1. monoclinic W2NaS4 (P2/m, monoclinic): GGA-PBE DOS within ~0.2 eV of EF 0.615 states/eV per atom